According to HSE06 on r²SCAN geometries, the recoil ejection of Br from the surface of amorphous HfO2 initially with 6.7 OH per nm², after 3.3 per nm² of the OH were replaced with Br (PKA: Br with 2 Br–Hf bonds to the surface, depth from topmost atom: 2.00 Å, direction: outward normal, cell: 1.19 nm², temperature: 0 K) (remark: not checked against measurements; a learned potential made the glass) has a ΔE for removal of neutral Br to infinity (all atoms frozen) of 5.05 eV.